DFT results

Formula & Space group & Theory & Calculated E$_g$ [eV] & lab value \\
\hline
BiNbO$_4$ & Cmc2$_1$, no. 36 & HSE06 & 3.74 & BiNbO4 (phase not stated): band gap = 2.6 eV \\